- HfV3Si8 [Amm2, No. 38]: PET-OMAD-S (machine-learned potential) E_f -0.46 eV/atom